Simulation summary

| Formula | Symmetry | Case | Functional | Remark | Result |
|---|---|---|---|---|---|
| K₂BrClF₂ | I4mm | - | SevenNet-0 (machine-learned potential) | - | volume per atom 24.6 Å^3/atom |
| GaAlO₃ | R3m | at 2 GPa | rev-vdW-DF2 | without LO-TO splitting | highest Γ-point phonon frequency 755 1/cm |
| LiFeCl4 | Cmmm | - | PBE0 | doubtful: the result may have an error that comes from the set-up or the analysis | maximum atom-resolved spin moment 4.178 Bohr magnetons |
| LaYIr₄ | F4̄3m | - | PBEsol | without LO-TO splitting | highest Γ-point phonon frequency 211 1/cm |